Formula; Space group; System; Theory; Remark; Excess energy over the bulk crystal (0 K) [eV/atom]; Excess energy per nominal surface area (0 K) [J/m²]
tetragonal NbAs; I41md, no. 109; freestanding 1.18 nm (001) film, Nb-terminated upper face, dissimilar lower face, 8 atomic layers; r²SCAN; "not checked against measurements; magnetic here, unlike the bulk, perhaps spuriously"; 0.369; 1.96
Os; P63/mmc; free-standing 0.81 nm diameter [2-1-10] nanowire, 10 atoms per repeat; RPBE on rescaled r²SCAN geometries; not checked against measurements; 1.504; 3.41
cubic Rh; Fm-3m, no. 225; freestanding 0.43-nm-diameter nanowire oriented along the [100] direction, periodic cell containing 4 atoms; RPBE on rescaled r²SCAN geometries; not checked against measurements; 1.898; 2.31
Cu; Fm-3m; free-standing 1.07 nm thick (100) film, 6 atomic layers; PBEsol on rescaled r²SCAN geometries; not checked against measurements; 0.235; 1.78